Calculated properties

formula; symmetry; case; theory; remark; result
alpha-cristobalite SiO₂ (101) surface carrying 4.9 × 10¹⁴ single silanols/cm²; -; "band of the antisymmetric C-H stretch of CH3 bonded to N (the lower in wavenumber of 2 such; 3 modes per cell) at the reacting site after the step Zn-O-H* + Hf(NMe2)4 → Zn-O-Hf(NMe2)3* + HNMe2 (earlier: ZnMe2 binds at O-H and loses Me as CH4, then H2O replaces the grafted group's Me with OH, releasing CH4), cell area 1.6 nm²"; PBEsol; "not checked against measurements; the product may have lower forms"; absolute IR intensity A per cell (E-field perpendicular to the surface) 10 km/mol
amorphous mixed oxide of indium, gallium and zinc in the atomic proportions 5:1:3; -; "O atom (bonded to 4 In; 3.28 Å from the defect) at interstitial H (charge +1; as a hydroxyl; nearest metals Ga at 2.5 Å, In at 2.6 Å, In at 2.6 Å, In at 2.9 Å and In at 3.1 Å)"; r2SCAN; "not checked against measurements; a learned potential made the glass; without the cell's charged background, about 0.2 eV higher per unit of positive charge; with the core hole its sign may differ"; "ΔE_B(O 1s, initial state) with respect to the pristine-film O average 0.47 eV; ΔE_B(O 1s, initial state) with respect to the same site in the defect-free cell 0.16 eV"
MoF₅* → MoF₄* + F* on I-precovered, Si-terminated tetragonal MoSi₂(112) (5.6 I/nm²); -; surface cell area 1.24 nm²; RPBE//rev-vdW-DF2; "the surface itself rearranges; the layer rearranges into a higher form than its reference, and a lower one may exist; the search may have missed a lower arrangement of the layer; further bonds break past the saddle"; apparent activation barrier, referenced to the gas-phase reactant 1.88 eV
In on Hf's site near the interface of amorphous HfO2 on amorphous In3GaZn2O8; -; 2.1 Å into the amorphous HfO2 from interface 1, at a site bonded to 8 O; HSE06; "one site in one model; a metastable level; involves a charge at which the stack's own anions bond to each other; this method missed its lab check"; "+1/0 trap level above the valence band edge of amorphous In₃GaZn₂O₈ 1.25 eV; (+1/0) charge transition level below the CBM of amorphous In₃GaZn₂O₈ 1.01 eV; +1/0 trap level above the valence band edge of amorphous HfO₂ 1.68 eV; (+1/0) charge transition level below the CBM of amorphous HfO₂ 3.87 eV"
amorphous In-Ga-Zn oxide (In:Ga:Zn = 1:1:2); -; "Zn atom (bonded to 4 O; 3.31 Å from the defect) at an O vacancy (charge 0; the missing O was bonded to 1 Ga and 3 Zn; nearest metals Ga at 1.4 Å, Zn at 1.7 Å, Zn at 1.7 Å, Zn at 2.3 Å and Zn at 3.3 Å)"; LAK on r²SCAN geometries; "such values missed their lab check; a learned potential made the glass"; nuclear quadrupole coupling constant C_Q of ⁶⁷Zn -22.7 MHz
a-HfO₂-coated a-InGaZnO₄; -; "O atom (bonded to 1 O at 1.46 Å and 2 Hf at 2.25 to 2.29 Å; bonded to the added O; 1.9 Å into the amorphous HfO2 from the interface) at interstitial O (charge 0; 0.5 Å into the amorphous HfO2 from the interface) in a stack"; PBEsol ΔSCF on HSE06 geometries; "atoms' shifts narrowly missed their lab check; one small model of the interface"; "E_B − ⟨E_B⟩ for O 1s (average taken inside the amorphous HfO₂ without the defect) 2.36 eV; O 1s ΔBE (initial-state part, ref. mean BE inside a-HfO₂ without the defect) 2.28 eV; final-state shift ΔE_FS(O 1s) vs. the mean line inside a-HfO₂ without the defect 0.08 eV"
amorphous In-Ga oxide (In:Ga = 1:5); -; "O atom (neighbours Ga at 1.83 Å (which has 4 O), Ga at 1.88 Å (4 O), Ga at 1.92 Å (4 O); 2.42 Å from the defect) at an O vacancy (charge +2; the missing O was bonded to 3 Ga; nearest metals Ga at 2.2 Å, Ga at 2.6 Å, Ga at 2.9 Å, Ga at 3.1 Å and Ga at 3.1 Å)"; r2SCAN; "not checked against measurements; a learned potential made the glass; without the cell's charged background, about 0.2 eV higher per unit of positive charge; with the core hole its sign may differ"; "ΔE_B(O 1s, initial state) with respect to the pristine-film O average 1.21 eV; ΔE_B(O 1s, initial state) with respect to the same site in the defect-free cell 0.89 eV"
HfSiO₄ (amorphous); -; reaction Si-O + HBr → Si-Br + H-O of one molecule with one Si-O bond, with the unreacted molecule near a typical 1.62 Å bond between the Si to be attacked (4 O neighbors) and the leaving O (2 Si neighbors, bond angle 138°); r²SCAN+rVV10; a learned potential made the glass; "d(Si–O) between the attacked and leaving atoms 1.62 Å; r(Si_attacked–Br_molecule) 3.98 Å; distance d(Br–H) between the molecule's Br and the H being transferred 1.42 Å; internuclear distance r from the migrating H to the leaving-group O 2.69 Å"
amorphous indium zinc oxide with an atomic In:Zn ratio of 1:1; -; O atom (bonded to 4 In at 2.09 to 2.33 Å), undefected host, quenched structure no. 5; r²SCAN with semicore states; "such values missed their lab check; a learned potential made the glass"; electric quadrupole coupling constant C_Q of the O-17 nucleus -3.33 MHz
3C-SiC (F-43m) with Be on 3.12% of the C sites (1.5×10²¹ cm⁻³); -; periodic array of neutral dopants, at the undoped r2SCAN lattice, site symmetry -42m, no spin-orbit coupling; r2SCAN; "not checked against measurements; another form is close in energy, and other methods may prefer it; one dopant per cell can't show mixed charge states"; number of free carriers per dopant atom in the host bands 0.00
shorted FeCAP made of (001)-oriented Pca21 Hf₀.₅Zr₀.₅O₂ and Mo(110) electrodes; -; 8 cation planes thick, ordered alloy, bcc Mo strained to fit the film, abrupt single-domain model, polarization counted from cubic fluorite, with Mg in place of all the outermost cations and 1 O removed for each outermost cation at its top interface, polarized toward the top interface; r²SCAN+rVV10; "the same calculation in HSE06 missed its lab check; the film became distorted at an interface"; "electron Schottky barrier height with polarization pointing away from the interface 1.69 eV; n-type Schottky barrier with polarisation pointing towards the interface 2.31 eV; Schottky barrier for holes Φ_Bp (P away from the contact) 2.92 eV; Schottky barrier for holes Φ_Bp (P toward the contact) 2.30 eV"
ZrSiO₄; I4₁/amd; Li_{Si} defect; r²SCAN with HSE06 band edges; "the host's gap may be too narrow; the carriers probably lie mostly on the host's atoms"; "(+2/+1) defect level above the top of the valence band 1.27 eV; (+2/+1) defect level below the bottom of the conduction band 5.17 eV; (+1/0) defect level above the top of the valence band 1.81 eV; donor ionization energy (+1/0) 4.64 eV"